Simulation summary

With vdW-DF3-opt2, we obtain for LaNiGe2 (Pnma) a N(E) within ~0.4 eV of EF of 0.433 states/eV per atom.
Calculations on the neutral point defect V(In) (site 1 of 3) in PdIn6 (P4/mmm) (28-atom cell) with HSE06 yield a N(E) within ~0.4 eV of EF of 0.400 states/eV per atom.
With r2SCAN+SOC, we obtain for the point defect La(Ca) (next to 1 Ca, 12 Pt and 3 Sr) in SrCa3Pt8 (Cm) (1 in 9) a N(E) within ~0.4 eV of EF of 0.551 states/eV per atom.
With r2SCAN, we obtain for a neutral Cu vacancy in CaCu2Zn9 (P6/mmm) (36-atom cell) a N(E) within ~0.4 eV of EF of 0.259 states/eV per atom.